Calculations on the reaction [C2H3O2]* + Ru(dmbd)(CO)3 → [C2H3O2]Ru(dmbd)(CO)2* + CO (Ru(dmbd)(CO)3 = tricarbonyl(2,3-dimethylbutadiene)ruthenium) at a full inhibitor layer of acetic acid (bound by AcOH + OH* → C2H3O2* + H2O; 0.7 per nm²) on methylated amorphous SiO2 (a model of SiOCH), with 2.8 Si-CH3 and 1.4 OH per nm² (1.45 nm² cell) with rev-vdW-DF2//r2SCAN+rVV10 (remark: not checked against measurements; from a constrained structure, not a true saddle; one patch of a glass that a learned potential made; the slab may have a lower form) yield a transition-state energy relative to the separated reactants of 1.33 eV and an activation barrier relative to the adsorbed state of 1.84 eV.

With ωB97M-V//r2SCAN+rVV10, we obtain for the reaction N-H* + Ru(tmm)(CO)3 → N-Ru(CO)3(tmm·H)* (Ru(tmm)(CO)3 = tricarbonyl(trimethylenemethane)ruthenium) at a full inhibitor layer of CF3COOH (bound by CF3COOH + NH2* → C2O2F3* + NH3; 3.4 per nm²) on amorphous Si₃N₄ with 4.3×10¹⁴ cm⁻² NH₂ and 4.3×10¹⁴ cm⁻² NH (cell footprint 1.16 nm²) (remark: not checked against measurements; from a constrained structure, not a true saddle; its edge-sharing tetrahedra may be unusually reactive; one patch of a glass that a learned potential made; the slab has a lower form; the true top may be higher) a transition-state energy relative to the separated reactants of 1.72 eV, an activation barrier relative to the adsorbed state of 2.31 eV and a TS energy on the inhibited surface relative to that on the uninhibited surface, each at its best site of 1.17 eV.